Relaxed structures from a DFT study of interstitial O near the interface of amorphous Al2O3 on amorphous In3GaZn2O8

They can include metastable forms and reference structures, such as a clean host or a free molecule. Learned potentials proposed many of the starting structures, and made any amorphous part.

A periodic cell (Al104Ga20In60O317Zn40, charge -1, net moment 1 μB), relaxed in HSE06:
541
Lattice="11 11 0 -11 11 0 0 0 26.1985" pbc="T T T"
O -3.457 9.449 0.232
O 0.337 10.041 0.201
O 0.36 21.099 0.211
O 7.538 9.466 0.259
In -2.698 14.512 0.305
In -2.739 3.521 0.397
In 2.591 3.748 0.633
O -5.461 7.172 0.625
O 5.558 7.163 0.605
In 2.587 14.744 0.669
Zn -4.067 11.204 0.814
Zn 6.915 11.223 0.804
Zn -7.404 11.337 0.751
Zn 3.609 11.335 0.783
O -1.746 5.171 1.02
O -1.74 16.154 1.042
Ga -5.238 16.274 1.031
Ga -5.255 5.289 1.055
In 3.492 7.452 1.098
O 1.331 7.698 1.143
In -1.608 9.076 1.067
O -5.015 14.174 1.105
In 3.466 18.463 1.093
O 1.318 18.73 1.142
In -1.619 20.113 1.108
O 6.004 14.193 1.153
O 3.884 5.211 1.402
In 0.118 6 1.415
O 3.876 16.216 1.425
In 0.097 17.034 1.404
Zn 0.074 2.419 1.615
Zn 0.05 13.411 1.585
O -1.797 2.266 1.718
O -7.723 9.677 1.74
O 3.28 9.662 1.749
O -1.826 13.253 1.682
Zn 1.341 9.702 1.949
O -7.704 13.03 1.905
O 3.316 13.027 1.93
Zn -9.66 9.725 1.955
O 1.06 3.992 2.262
O 1.067 14.932 2.282
O -1.53 7.487 2.406
O -5.143 11.117 2.425
O 5.862 11.129 2.443
O -1.55 18.49 2.41
O -2.142 10.486 2.566
O 8.866 10.514 2.599
O -10.129 11.807 2.589
O 0.869 11.784 2.556
Zn -2.516 5.722 2.724
In -5.629 13.122 2.75
Zn -2.533 16.703 2.721
O -4.455 5.664 2.754
In 5.366 13.129 2.786
O -4.474 16.65 2.751
O -7.088 7.263 3.147
O 3.925 7.257 3.153
Zn 4.148 5.162 3.412
Zn 4.121 16.168 3.425
Ga -0.667 11.081 3.478
Ga 10.34 11.093 3.523
Ga -8.638 12.546 3.484
Ga 2.345 12.531 3.473
Zn -2.13 13.699 3.514
Zn -2.116 2.703 3.551
O 0.575 6.502 3.618
In -6.74 9.437 3.579
O 0.255 9.436 3.641
In 4.262 9.435 3.587
O 0.571 17.487 3.592
O 0.255 20.441 3.632
O -3.839 12.947 3.944
O -1.548 4.49 4.027
O 7.169 12.96 3.961
O -1.561 15.475 4.026
Ga -0.796 7.732 4.119
Ga -0.796 18.719 4.11
O -4.863 8.927 4.192
O 6.14 8.928 4.199
In -3.743 10.697 4.159
In 7.264 10.698 4.17
O -6.258 14.487 4.156
O 4.739 14.508 4.192
In 0.658 4.435 4.309
Zn 2.325 7.091 4.294
O -7.48 11.337 4.289
O 3.512 11.33 4.295
In 0.648 15.419 4.302
Zn 2.312 18.091 4.29
O -0.958 1.479 4.638
In -4.563 6.897 4.573
In 6.437 6.899 4.584
O -0.981 12.455 4.599
O 2.682 5.257 4.824
O 2.666 16.257 4.832
O 1.774 2.583 4.894
O 1.769 13.561 4.888
O -2.46 7.137 5
O -2.457 18.135 5.001
O -8.061 8.687 5.226
O 2.929 8.689 5.237
Zn 1.173 9.481 5.407
Zn 1.188 20.487 5.386
O -2.21 10.158 5.617
O 8.826 10.176 5.609
In -4.705 13.879 5.606
In 6.315 13.88 5.63
O -4.133 4.99 5.676
O -4.146 15.992 5.675
O -0.182 8.102 5.906
O -0.155 19.091 5.878
Zn -6.682 11.512 6.046
O -4.665 11.498 5.993
Zn 4.329 11.494 6.045
O 6.352 11.492 6
In -2.034 4.968 6.063
In -2.038 15.96 6.058
In 3.113 14.865 6.214
In 3.092 3.908 6.253
O 0.118 4.864 6.284
O -5.819 6.94 6.26
O 5.154 6.931 6.255
O 0.116 15.86 6.272
Zn 1.154 1.614 6.545
In -1.851 12.041 6.482
In 9.16 12.043 6.513
Zn 1.159 12.576 6.529
O -6.509 13.403 6.603
O 4.518 13.377 6.608
O -2.905 13.938 6.739
O -2.888 2.943 6.767
In -2.145 8.393 6.846
In -2.11 19.399 6.836
O 1.126 10.645 6.898
O -9.851 10.67 6.864
Zn 0.36 6.578 7.075
In -7.108 8.24 7.115
In 3.881 8.244 7.122
Zn 0.372 17.573 7.06
Zn -5.134 5.47 7.305
Zn -5.144 16.47 7.307
O -0.416 13.079 7.45
O -0.412 2.065 7.511
O -1.664 6.407 7.645
O -6.678 10.268 7.581
O 4.319 10.273 7.595
O -1.655 17.398 7.633
O 2.106 2.85 7.786
O 2.127 13.802 7.75
O 1.76 7.752 7.886
O 7.167 8.738 7.936
O 1.788 18.767 7.851
O -3.818 8.734 8.025
In -4.555 10.745 7.995
In 6.447 10.757 8.006
O 4.153 4.725 8.071
O 4.166 15.701 8.05
Ga 0.923 20.475 8.213
Ga 0.908 9.459 8.257
O -2.637 11.552 8.4
O 8.367 11.559 8.431
In -7.004 13.529 8.7
In 4.003 13.508 8.693
O -0.823 20.113 8.744
In -3.226 13.768 8.839
O -4.181 4.814 8.907
O -0.832 9.149 8.861
O -5.052 12.718 8.906
O 5.963 12.714 8.937
In 7.778 13.788 8.871
O -4.191 15.818 8.911
In 0.342 3.027 9.141
In 0.353 13.988 9.102
O -6.621 8.018 9.218
O 4.374 7.999 9.202
Zn -2.377 16.584 9.247
Zn -2.383 5.607 9.265
O -1.578 14.827 9.699
O -1.583 3.857 9.759
Zn 2.218 7.5 9.842
In 6.543 8.13 9.824
O -9.197 9.639 9.833
In -7.056 10.072 9.823
Zn 2.229 18.523 9.806
In -4.455 8.159 9.944
O 1.838 9.616 9.851
In 3.971 10.064 9.856
O -7.723 12.016 9.921
In 4.764 5.236 10.037
O 3.305 12.019 9.959
In 4.77 16.208 10.011
O -4.95 10.201 10.18
O 6.081 10.153 10.157
In -1.73 11.075 10.203
In 9.245 11.138 10.245
O -0.109 1.309 10.343
O -0.089 12.255 10.271
Ga -0.882 19.075 10.314
O -2.527 7.192 10.446
Ga -0.892 8.081 10.427
O 1.785 14.778 10.366
O -2.524 18.212 10.375
O 1.706 3.842 10.455
O 0.481 17.924 10.616
O 0.48 6.94 10.704
Zn 1.561 11.426 10.656
Zn -9.447 11.464 10.664
O -6.465 14.282 10.695
O 4.574 14.261 10.697
Zn -5.066 12.581 10.877
O -3.039 12.669 10.867
Zn 5.929 12.661 10.936
O 7.955 12.723 10.923
O 3.159 17.319 11.014
O 3.163 6.336 11.071
O -5.035 6.455 11.123
O 5.969 6.53 11.109
O -1.18 20.534 11.501
Ga 2.919 2.92 11.592
O -1.219 9.526 11.603
Ga 2.943 13.843 11.561
In 1.369 16.344 11.817
In -1.853 13.992 11.882
In -1.817 3.008 11.962
In 1.327 5.395 11.957
O -7.305 9.511 11.99
O 3.71 9.538 12.026
Zn -3.179 17.478 12.134
Zn -3.169 6.405 12.188
In -6.557 7.447 12.267
In 4.463 7.489 12.292
O -8.907 12.423 12.295
O 2.094 12.367 12.284
O -0.179 14.977 12.377
O -3.094 15.604 12.539
O -0.241 4.081 12.578
O -4.771 8.505 12.604
O -5.665 12.212 12.635
O -3.052 4.577 12.74
O 6.206 8.543 12.736
Zn -5.527 10.307 12.731
O 5.359 12.222 12.703
Zn 5.497 10.331 12.825
O 2.877 15.17 12.826
O 2.855 4.215 12.887
O -0.974 1.417 13.311
O -0.984 12.4 13.263
Ga -1.099 20.006 13.294
Ga -1.127 8.985 13.416
O -2.323 18.628 13.484
Ga 0.848 1.51 13.613
O -2.335 7.571 13.561
In -8.557 9.436 13.641
Ga 0.831 12.444 13.577
In 2.447 9.43 13.68
O 0.592 19.402 13.742
O 0.59 8.419 13.804
O 3.421 7.523 14.025
O 0.823 16.695 13.951
O 3.382 18.512 13.984
O 0.821 5.751 14.122
Ga -5.146 13.116 14.11
Al -0.073 15.223 14.097
Ga 5.916 13.026 14.232
O -5.342 14.951 14.19
Al -3.496 15.266 14.221
Al -0.1 4.298 14.318
O -3.32 13.454 14.298
O 5.654 14.861 14.296
Al -3.508 4.224 14.405
Zn 3.841 4.57 14.394
Zn 3.811 15.425 14.391
O -9.645 10.982 14.524
O 7.721 13.427 14.495
In -3.977 8.437 14.557
In 7.114 8.517 14.608
O -4.857 10.309 14.621
O 1.375 10.99 14.562
O 6.36 10.475 14.688
O 0.921 13.905 14.694
O 0.91 2.922 14.782
O 9.423 9.958 14.823
O -1.681 9.961 14.906
O -1.602 15.511 14.915
Al 0.693 18.087 14.931
Al 0.688 7.172 15.087
In -1.912 12.114 15.141
In 9.174 12.103 15.24
O -1.561 4.529 15.336
O -3.731 16.725 15.333
O -3.783 5.673 15.446
O -7.984 9.36 15.704
O 3.092 9.412 15.728
Al -7.416 7.607 15.838
O -5.906 12.587 15.762
O -5.476 7.637 15.933
Al 3.659 7.657 15.876
O 5.236 12.559 15.944
O 3.976 16.74 15.91
Al -2.039 16.91 15.933
O -0.846 18.24 15.858
O 4.076 5.786 15.954
O -0.789 7.387 16.02
O 5.625 7.701 15.954
Al -2.191 6.273 16.163
Al -9.2 10.535 16.229
Al -5.07 11.054 16.166
O 1.864 17.854 16.194
O 3.007 3.561 16.293
O 1.956 6.924 16.257
Al 1.831 10.544 16.277
Al 6.162 11.072 16.31
O 2.979 14.505 16.267
Al -1.255 19.966 16.294
Al -5.322 5.814 16.423
Al 5.8 5.865 16.425
Al 1.192 13.634 16.445
O -2.996 8.1 16.528
Al -1.355 9.136 16.523
O -3.46 11.649 16.525
Al 1.229 2.673 16.552
O 8.059 8.536 16.629
O -0.643 13.056 16.617
O -0.615 2.111 16.717
Al 2.385 5.228 16.712
Al 2.331 16.171 16.702
O 7.834 11.446 16.794
O -8.945 12.145 16.848
O 2.019 12.165 16.913
Al -6.461 13.873 16.894
O 0.273 20.728 16.91
O 0.669 4.383 17.024
O 0.374 9.717 16.956
Al 4.501 13.844 16.965
O 0.627 15.279 17.048
Al -1.257 3.731 17.236
O -5.213 15.144 17.197
O 5.671 15.159 17.256
O -5.541 9.831 17.353
O 5.51 9.871 17.419
Al -4.541 8.219 17.469
Al 6.529 8.297 17.502
Al -1.229 14.496 17.468
O -2.144 16.061 17.482
O -2.157 5.289 17.682
O -2.181 10.35 17.662
O 8.026 13.962 17.777
O -7.191 7.75 17.858
O 3.878 7.784 17.884
O -2.901 13.753 17.912
O -4.5 6.375 18.002
O -4.379 17.447 17.96
Al -3.789 4.493 18.133
Al -3.703 15.304 18.13
O -8.417 10.267 18.196
Al -2.962 11.985 18.25
Al -6.935 9.399 18.338
O 2.623 10.306 18.251
Al 7.912 12.311 18.327
Al 4.099 9.435 18.364
O -6.745 12.989 18.372
O 2.551 5.33 18.464
O 4.177 13.036 18.474
O 2.512 16.308 18.45
Al 0.821 20.643 18.645
O 1.45 2.608 18.729
Al 0.876 9.646 18.689
Al -8.443 12.142 18.667
Al 2.518 12.155 18.752
O 1.418 13.587 18.898
Al 2.671 17.967 18.948
Al 1.071 4.414 19.04
Al 2.724 6.99 18.954
O -0.784 3.556 19.1
O -4.484 11.539 19.14
Al 1.085 15.376 19.11
O 1.302 19.023 19.137
O 1.368 8.037 19.217
O -4.245 8.522 19.216
O 6.473 11.676 19.168
O -0.782 14.524 19.239
O 6.815 8.574 19.258
O -0.789 9.117 19.322
O 9.32 11.94 19.341
O -0.86 20.132 19.266
Al -0.122 1.907 19.445
O 0.039 5.811 19.443
O -10.219 11.245 19.508
O -1.667 11.989 19.547
O 0.027 16.777 19.469
O 0.802 11.228 19.61
Al -0.11 12.88 19.649
Al -3.824 6.814 19.705
Al -3.795 17.828 19.663
O -3.554 4.777 19.892
Al -1.588 5.089 19.869
Al -0.334 7.473 19.93
Al -5.868 12.533 19.882
O -3.503 15.755 19.856
Al -0.35 18.474 19.903
O -2.105 6.857 20.038
Al 5.061 12.586 19.981
Al -1.572 16.066 19.997
O -2.086 17.829 20.021
O -6.487 9.393 20.128
O 4.53 9.406 20.156
Al -4.607 10.001 20.247
Al 9.464 10.411 20.235
Al 6.372 10.044 20.281
Al -1.505 10.388 20.271
O -7.612 11.916 20.341
O 3.344 11.928 20.442
O 3.458 6.801 20.547
O 3.402 17.811 20.542
O 1.824 4.34 20.877
O -5.103 6.426 20.902
O 5.949 6.429 20.876
O -5.097 13.875 20.9
O 1.827 15.351 20.926
O -3.02 10.141 21.049
O 5.883 13.875 20.99
O 7.963 10.266 21.055
O 0.445 1.943 21.2
Al -6.209 7.807 21.28
Al 4.834 7.805 21.299
Al -4.876 15.678 21.299
Al 6.117 15.672 21.332
Al -7.207 10.535 21.441
Al -10.063 11.233 21.404
O -5.407 11.405 21.367
O 5.565 11.408 21.392
O 0.45 12.915 21.367
O -8.925 9.883 21.53
Al 3.792 10.528 21.494
Al 0.949 11.195 21.506
O -1.191 4.672 21.578
Al 2.938 5.513 21.616
O 0.137 7.45 21.643
O 2.086 9.844 21.59
O 0.156 18.476 21.605
O 10.402 10.454 21.707
O -1.204 15.658 21.684
Al 2.927 16.54 21.66
O -0.595 10.411 21.769
O -4.878 8.813 21.965
O 6.161 8.835 21.975
Al 1.355 3.121 22.052
Al 1.391 14.132 22.119
O 4.358 4.59 22.19
Al -4.541 12.758 22.224
O 4.332 15.604 22.236
Al 6.494 12.722 22.311
Al 1.703 8.153 22.393
Al 1.68 19.2 22.384
Al 0.089 5.761 22.48
Al 0.11 16.804 22.546
O -7.406 8.291 22.58
O 3.619 8.261 22.593
Al -3.449 9.513 22.623
Al 7.545 9.63 22.642
O -2.867 13.22 22.718
O 8.155 13.324 22.69
O -3.837 4.874 22.84
O 1.873 6.296 22.781
O -3.835 15.819 22.82
O 1.88 17.36 22.812
Al -2.179 4.138 22.957
O -8.252 13.436 22.976
O 2.753 13.421 23.046
Al -2.232 14.986 22.956
O 0.6 4.043 23.304
O -7.027 10.939 23.255
O 3.97 10.933 23.31
O 0.667 15.102 23.343
Al -0.564 9.942 23.439
O -10.011 11.463 23.4
Al -0.556 21.061 23.406
O -2.036 8.847 23.453
O 8.965 8.974 23.462
O 1.004 11.397 23.482
Al -6.869 14.41 23.493
Al 4.128 14.418 23.537
O -3.956 10.992 23.605
O 7.011 11.116 23.566
O -1.211 5.862 23.744
O -5.431 13.376 23.654
O 5.575 13.412 23.703
Al -8.37 11.873 23.836
O -1.082 17.037 23.803
O 0.739 8.776 23.87
Al 2.636 11.864 23.911
O 0.723 19.86 23.858
O -6.038 6.431 24.12
O 5.015 6.436 24.083
Al -4.489 5.756 24.243
Al -6.913 7.892 24.206
Al 4.133 7.893 24.216
Al -2.638 12.224 24.207
Al -4.434 16.767 24.224
Al -5.62 10.772 24.322
Al 5.403 10.806 24.346
Al 8.538 12.545 24.259
Al -1.783 7.345 24.417
Al -1.757 18.466 24.413
O -1.669 3.368 24.599
O -1.214 11.247 24.564
O 9.827 11.361 24.559
O -1.666 14.512 24.594
O -3.483 7.107 24.84
O -5.67 9.082 24.812
O 5.36 9.103 24.817
O -3.453 18.142 24.815
Al 0.066 3.839 24.947
Al 0.06 14.881 24.954
Al 0.528 0.616 25.346
Al 0.497 11.593 25.344
O -6.994 14.379 25.274
O 4.002 14.39 25.321
O 2.775 19.054 25.35
O 2.806 8.023 25.353
O -8.652 11.619 25.512
O -4.419 4.62 25.597
Al 1 8.384 25.626
O 2.323 11.634 25.588
O -3.556 12.758 25.623
Al -5.33 13.553 25.574
Al 5.68 13.587 25.6
O -4.389 15.632 25.581
Al 0.981 19.446 25.624
O 7.451 12.798 25.654
O -0.765 7.75 25.79
Al -4.499 8.2 25.811
Al 6.526 8.208 25.81
O -5.827 11.739 25.801
O 5.181 11.759 25.834
O 0.388 13.318 25.82
O -0.781 18.849 25.824
O 0.458 2.331 25.855
O 1.022 4.929 25.956
O 1.028 15.926 26.004
